First-principles data

According to r²SCAN, the Ge interstitial near the interface between HfO₂/SiO₂ and Si₀.₇₅Ge₀.₂₅(001) strained to Si (7.0 Å into the Si0.75Ge0.25 from interface 4, the lower (001) face of Si0.75Ge0.25 against SiO2, bonded to 2 Ge + 4 Si at charge +2, bonded to 3 Si at charge -2) (remark: one site in one model; one charge is only metastable; the same calculation in HSE06 missed its lab check) has a thermodynamic charge transition level ε(+1/0) referenced to the Si₀.₇₅Ge₀.₂₅ valence band maximum of -0.03 eV and a thermodynamic charge transition level ε(0/-1) referenced to the Si₀.₇₅Ge₀.₂₅ valence band maximum of 0.62 eV.
At the HISS level, a Si vacancy near the interface of pseudomorphic Si₀.₇₅Ge₀.₂₅ on Si(001) (3.4 Å into the Si from interface 1) (remark: one site in one model; the same calculation in HSE06 missed its lab check) shows a thermodynamic charge transition level ε(-1/-2) referenced to the Si₀.₇₅Ge₀.₂₅ valence band maximum of 0.93 eV.
At the TASK level, a Si vacancy near the interface of SiO2 on Si0.75Ge0.25(110) strained to Si (2.9 Å into the Si0.75Ge0.25 from interface 1) (remark: one site in one model; a metastable level in HSE06; the carrier is trapped on other atoms nearby; the same calculation in HSE06 missed its lab check) shows a thermodynamic charge transition level ε(-1/-2) referenced to the Si₀.₇₅Ge₀.₂₅ valence band maximum of 0.47 eV.